Within r2SCAN+rVV10, C22H16F6N4O8S2U in P-1 is found to have a d_NN(H–C) of 1.08 angstrom, a d_NN(C–F) of 1.34 angstrom, a d_NN(N–C) of 1.34 angstrom, a d_NN(O–S) of 1.44 angstrom and a d_NN(U–O) of 1.77 angstrom. BiPS4 (bismuth tetrathiophosphate) in P21/c was studied in r2SCAN+rVV10, where its d_NN(P–S) equals 2.02 angstrom and its d_NN(Bi–S) equals 2.75 angstrom. Al14GaMg in Amm2 was studied in r2SCAN, where its nearest-neighbour spacing d(Al–Al) equals 2.81 angstrom, its d_NN(Ga–Al) equals 2.81 angstrom and its d_NN(Mg–Ga) equals 2.83 angstrom. Within r2SCAN, FeMoSb in F-43m is found to have a d_NN(Fe–Sb) of 2.54 angstrom and a d_NN(Mo–Fe) of 2.54 angstrom. KMnGa2(PO4)3·2H2O in C2/c was studied in r2SCAN+U, where its d_NN(H–O) equals 0.98 angstrom, its d_NN(P–O) equals 1.51 angstrom, its d_NN(Ga–O) equals 1.84 angstrom, its d_NN(Mn–O) equals 2.07 angstrom and its d_NN(K–O) equals 2.90 angstrom. Ir2NiCo in Cm was studied in r2SCAN, where its d_NN(Co–Ir) equals 2.55 angstrom and its d_NN(Ni–Ir) equals 2.55 angstrom. Within r2SCAN, AlFe14V in Cmmm is found to have a nearest-neighbour spacing d(Fe–Fe) of 2.45 angstrom, a d_NN(Fe–Al) of 2.49 angstrom and a d_NN(V–Fe) of 2.49 angstrom. Within r2SCAN, AuPd7Ge2 in I4/mmm is found to have a d_NN(Pd–Ge) of 2.46 angstrom, a d_NN(Pd–Au) of 2.84 angstrom and a nearest-neighbour spacing d(Pd–Pd) of 2.84 angstrom. Au5Ge2Sb2 in C2/m was studied in r2SCAN, where its d_NN(Au–Ge) equals 2.53 angstrom and its d_NN(Au–Sb) equals 2.74 angstrom. Within r2SCAN, Cd2PuLaAs2O2 in P4mm is found to have a d_NN(Pu–O) of 2.35 angstrom, a d_NN(La–O) of 2.42 angstrom and a d_NN(Cd–As) of 2.74 angstrom. CrMoV2 in Imm2 was studied in r2SCAN, where its d_NN(V–Cr) equals 2.56 angstrom and its d_NN(V–Mo) equals 2.56 angstrom. Within r2SCAN+rVV10, NpYCs2Se4 in P2/m is found to have a d_NN(Y–Se) of 2.90 angstrom, a d_NN(Np–Se) of 2.95 angstrom and a d_NN(Cs–Se) of 3.56 angstrom. Within r2SCAN+U, Ba3V4P6O24 in P21 is found to have a d_NN(P–O) of 1.51 angstrom, a d_NN(V–O) of 1.93 angstrom and a d_NN(Ba–O) of 2.69 angstrom. metavariscite (AlPO4·2H2O) was studied in r2SCAN, where its d_NN(H–O) equals 0.98 angstrom, its d_NN(P–O) equals 1.53 angstrom and its d_NN(Al–O) equals 1.86 angstrom. Pb5As3O12Cl in P63/m was studied in r2SCAN, where its d_NN(As–O) equals 1.69 angstrom, its d_NN(Pb–O) equals 2.37 angstrom and its d_NN(Pb–Cl) equals 3.16 angstrom. Cs2KCmF6 in P-1 was studied in r2SCAN, where its minimum Cm–F interatomic distance equals 2.27 angstrom, its d_NN(K–F) equals 2.59 angstrom and its d_NN(Cs–F) equals 3.05 angstrom. Within r2SCAN+rVV10, Pb2CuO2Cl2 in I4/mmm is found to have a d_NN(Cu–O) of 1.98 angstrom, a d_NN(Pb–O) of 2.62 angstrom and a d_NN(Cu–Cl) of 2.87 angstrom. Within r2SCAN+U, Cs3FeF6 in Fm-3m is found to have a d_NN(Fe–F) of 1.94 angstrom and a d_NN(Cs–F) of 2.79 angstrom. ZnCuF6 in R-3 was studied in r2SCAN, where its d_NN(Cu–F) equals 1.84 angstrom and its d_NN(Zn–F) equals 1.95 angstrom. BaB2Se4 in Cccm was studied in r2SCAN+rVV10, where its d_NN(B–Se) equals 2.06 angstrom and its d_NN(Ba–Se) equals 3.33 angstrom. Hf4SrN6 in Cmcm was studied in r2SCAN, where its d_NN(Hf–N) equals 2.00 angstrom and its d_NN(Sr–N) equals 2.49 angstrom. Within r2SCAN+rVV10, AsSeI in P21/c is found to have a d_NN(As–Se) of 2.42 angstrom and a d_NN(As–I) of 2.73 angstrom. HgInSCl in R3m was studied in r2SCAN+rVV10, where its d_NN(In–S) equals 2.50 angstrom, its d_NN(In–Cl) equals 2.75 angstrom and its d_NN(Hg–S) equals 3.63 angstrom. EuY3S6 in P21/m was studied in r2SCAN, where its d_NN(Y–S) equals 2.68 angstrom and its d_NN(Eu–S) equals 2.89 angstrom.